First-principles data

formula & symmetry & case & method & remark & result \\
\hline
C38H22 & P21/c & at 0.5 GPa & r²SCAN+D3(BJ) & doubtful: two programs disagree under rVV10 & conduction-band effective mass 2.95 m_0 \\
wolframite-type ScTaO4 & - & +2.4% uniaxial strain along [010] & r²SCAN & - & conduction-band effective mass 1.84 m_0 \\
monoclinic FeCoPd4Ni10 & #12 & - & PBEsol+DMFT & - & largest screened d-shell local moment in the paramagnetic phase 2.524 μB; largest unscreened (instantaneous) d-shell local moment 2.757 μB \\
KTlI2 & R-3m & at 2 GPa & GGA-PBEsol & - & conduction-band effective mass 0.35 m_0 \\
tetragonal LaAu6Si2 & #123 & +0.8% biaxial strain in the (001) plane & r²SCAN & - & density of states within about 0.2 eV of the Fermi energy 0.364 states/eV per atom; ΔE vs. the undeformed cell 0.282 meV per atom; mean biaxial stress (tension positive) 0.368 GPa \\
orthorhombic Ca2CoCuO4 & #71 & Immm order with 50% unlike pairs & CHGNet 0.3.0 (machine-learned potential) & - & atomic volume 13 Å³ per atom \\
hexagonal NbNiAs & #189 & - & r²SCAN & without LO-TO splitting & highest phonon wavenumber at q = 0 (without LO–TO splitting) 291 cm⁻¹ \\
orthorhombic Mo3Pt5 & #25 & +3.6% uniaxial strain along [100] & PET-OMat-S (machine-learned potential) & - & atomic volume 16 Å³ per atom \\